First-principles data

DFT-HSE06 gives V_Ge near the interface of a pseudomorphic Ge film on Si(001) (0.7 Å into the Ge from interface 1, at a site bonded to 2 Ge + 2 Si) (remark: one site in one model; this method missed its lab check) a vertical charge transition level above the Ge VBM (charge -1 → -2) of 0.33 eV, a Franck-Condon relaxation energy in charge state -2 after the vertical transition from -1 of 0.13 eV, a vertical charge transition level above the Ge VBM (charge -2 → -1) of 0.06 eV, a Franck-Condon relaxation energy in charge state -1 after the vertical transition from -2 of 0.15 eV and a ΔQ between the relaxed geometries of charge states -1 and -2 of 3.4 amu^½ Å.